First-principles data

Sc4As3S (Cmmm), +2% biaxial strain in the (001) plane by DFT-PBEsol → lowest zone-centre optic mode frequency (negative when imaginary) 109.4 cm-1
Cu3Au-type TiIr₃, pressurized to 20 GPa by DFT-PBEsol → lowest zone-centre optic mode frequency (negative when imaginary) 151.2 cm-1
TiVNi₂Si₄ (P4/mmm, no. 123) by DFT-r2SCAN → lowest zone-centre optic mode frequency (negative when imaginary) 16.21 cm-1
SrThBr₆ (C2/m, no. 12) by HSE06+D3(BJ) → lowest zone-centre optic mode frequency (negative when imaginary) 22.87 cm-1